Computed values

Calculations on Ta2NbAsN2 (space group Amm2) with HSE06 hybrid DFT yield a formation energy of -0.9 eV/atom.

Calculations on SnZnS2 (space group P63mc) with r2SCAN+rVV10 yield a lattice constant a of 3.802 Å, a lattice constant c of 14.89 Å, a density of 4.424 g/cm³ and a mean distance to the nearest neighbour of 2.424 Å.

Calculations on ordered Cd0.6Hg0.4Se (space group R3m) (+0.5% biaxial strain in the (10-10) plane) with PET-OMat-S (machine-learned potential) yield a lowest optical phonon at the zone centre (negative if imaginary) of 18.30 cm⁻¹.

With PET-MAD-S 1.6 (machine-learned potential), we obtain for InGa3Sb4 (space group P-4m2) a bulk modulus of 46 GPa.

With HSE06+D3(BJ), we obtain for AlSeH (space group P1) a calculated band gap of 2.6 eV.

Calculations on MgPd2Ag (space group P4/mmm) with GGA-PBEsol yield a bulk modulus of 128 GPa.

Calculations on InAg2Sb (space group Pmmm) with HSE06 hybrid DFT (remark: doubtful) yield a mean Fermi velocity of 9.729 10⁵ m/s.

Calculations on ZrCu2Hg (space group Fm-3m) (on the lattice of ZrCu2Zn) with PET-MAD-S 1.6 (machine-learned potential) (remark: without LO-TO splitting) yield a highest zone-center phonon frequency of 241 cm-1.